Calculated properties

TiPt2S3Se3 in #8, neutral S monovacancy (site 1 of 3), 27-atom supercell / r2SCAN+D3(BJ) / average outward relaxation of the first-neighbor shell around the defect 0.027 Å / maximum change in position of a host atom 0.124 Å
Ca5Mg in #189, neutral Mg monovacancy, 36-atom supercell / r²SCAN / average outward relaxation of the first-neighbor shell around the defect 0.045 Å / maximum change in position of a host atom 0.047 Å
SrRh4Si3 in #123, neutral Sr monovacancy, 32-atom supercell / r²SCAN / average outward relaxation of the first-neighbor shell around the defect -0.017 Å / maximum change in position of a host atom 0.050 Å
Au3Ag4Sn2 in #12, neutral Sn on the Ag site (next to 4 Ag, 4 Au and 4 Sn), 36-atom supercell / r²SCAN / average outward relaxation of the first-neighbor shell around the defect 0.065 Å / maximum change in position of a host atom 0.151 Å
HfFe2Ge in #225, neutral Ge monovacancy, 32-atom supercell / r²SCAN (remark: doubtful: the run may have ended in a false, metastable or unconverged electronic or spin state) / average outward relaxation of the first-neighbor shell around the defect -0.306 Å / maximum change in position of a host atom 0.306 Å
Ti3SiO8 in #10, neutral Ti on the Si site, 48-atom supercell / r²SCAN / average outward relaxation of the first-neighbor shell around the defect 0.133 Å / maximum change in position of a host atom 0.149 Å
Sr2ScO3Cl in #129, neutral Cl monovacancy, 28-atom supercell / r²SCAN / average outward relaxation of the first-neighbor shell around the defect -0.011 Å / maximum change in position of a host atom 0.035 Å
Hf4SnS7Se3 in #156, neutral Hf monovacancy (site 4 of 4), 45-atom supercell / r2SCAN+D3(BJ) / average outward relaxation of the first-neighbor shell around the defect 0.397 Å / maximum change in position of a host atom 0.789 Å